HfSSe in C2/m; PBE+D3(BJ); lattice parameter a: 13.43 Å; b lattice parameter: 3.656 Å; c-axis length: 6.322 Å; density: 6.960 g/cc; nearest-neighbor distance averaged over all atoms: 2.579 Å; lattice parameter β (conventional cell): 117.1 °